{"formula": "La2Cu2GeSi", "sg": "P4mm", "xc": "optB88-vdW", "formation enthalpy [eV/atom]": -0.56}
{"formula": "monoclinic ScOBr", "sg": "C2/m, no. 12", "xc": "MACE-MPA-0+D3(BJ) (machine-learned potential)", "formation enthalpy [eV/atom]": -3.02}
{"formula": "hexagonal Mo2Co3Ni", "sg": "P-6m2, no. 187", "xc": "HSE06 hybrid DFT", "remark": "doubtful", "formation enthalpy [eV/atom]": 0.24}
{"formula": "ZrMoSi6", "sg": "P4/mmm", "xc": "BEEF-vdW", "formation enthalpy [eV/atom]": 0.06}
{"formula": "orthorhombic LaInGaAl2", "sg": "Cmcm, no. 63", "xc": "GGA-PBEsol", "formation enthalpy [eV/atom]": -0.38}
{"formula": "Si3GeSn2", "sg": "I-4m2", "xc": "GGA-PBEsol", "formation enthalpy [eV/atom]": 0.13}
{"formula": "monoclinic Al5N2Sb2P", "sg": "Cm, no. 8", "xc": "MACE-MPA-0 (machine-learned potential)", "remark": "doubtful: it relaxed to a cell whose proportions differ from the given one's by over 8%", "formation enthalpy [eV/atom]": -0.49}
{"formula": "Ba2MgS2Cl2", "sg": "I4/mmm", "xc": "GGA-PBEsol", "formation enthalpy [eV/atom]": -2.13}
{"formula": "orthorhombic Zr2Pd4HgAu", "sg": "Cmmm, no. 65", "xc": "GAM", "formation enthalpy [eV/atom]": -0.45}
{"formula": "cubic TiCoCuIn", "sg": "F-43m, no. 216", "xc": "HSE06 hybrid DFT", "formation enthalpy [eV/atom]": 0.01}
{"formula": "tetragonal CuAg", "sg": "P4/nmm, no. 129", "xc": "r2SCAN meta-GGA", "formation enthalpy [eV/atom]": 0.08}
{"formula": "tetragonal Sr2PdLiN", "sg": "P4/mmm, no. 123", "xc": "MS-B86bl", "formation enthalpy [eV/atom]": -0.37}
{"formula": "orthorhombic SrAg2GaGe", "sg": "Imm2, no. 44", "xc": "optB86b-vdW", "remark": "doubtful: it includes the strain energy of another functional's geometry", "formation enthalpy [eV/atom]": -0.34}
{"formula": "NaAgTe", "sg": "Cmme", "xc": "HSE06 hybrid DFT", "remark": "doubtful: it includes the strain energy of another functional's geometry", "formation enthalpy [eV/atom]": -0.56}
{"formula": "tetragonal RuNi2Zn3", "sg": "P4/mmm, no. 123", "xc": "MACE-MPA-0 (machine-learned potential)", "formation enthalpy [eV/atom]": -0.13}
{"formula": "trigonal Ir4S3OCl4", "sg": "P3m1, no. 156", "xc": "BEEF-vdW", "remark": "doubtful: it relaxed to a cell whose proportions differ from the given one's by over 8%", "formation enthalpy [eV/atom]": -0.39}
{"formula": "SnMoS2Se2", "sg": "P-6m2", "xc": "r2SCAN+rVV10", "formation enthalpy [eV/atom]": -0.48}
{"formula": "tetragonal ScZrCoZn", "sg": "P4mm, no. 99", "xc": "PET-OMat-S (machine-learned potential)", "formation enthalpy [eV/atom]": -0.33}
{"formula": "orthorhombic TaIrPtNi", "sg": "Pmmm, no. 47", "xc": "HSE06 hybrid DFT", "formation enthalpy [eV/atom]": -0.65}
{"formula": "cubic RbLiSO4", "sg": "F-43m, no. 216", "xc": "SevenNet-0 (machine-learned potential)", "formation enthalpy [eV/atom]": -1.92}
{"formula": "Sc2ZnGeN4", "sg": "I-4", "xc": "r2SCAN meta-GGA", "formation enthalpy [eV/atom]": -1.05}
{"formula": "In5AsSb4", "sg": "I-4m2", "xc": "GGA-PBEsol", "formation enthalpy [eV/atom]": -0.09}
{"formula": "orthorhombic C5Si3", "sg": "Amm2, no. 38", "xc": "WC", "remark": "doubtful: it includes the strain energy of another functional's geometry", "formation enthalpy [eV/atom]": 0.77}
{"formula": "Ga3PAsSb", "sg": "Cm", "xc": "GGA-PBEsol", "formation enthalpy [eV/atom]": -0.25}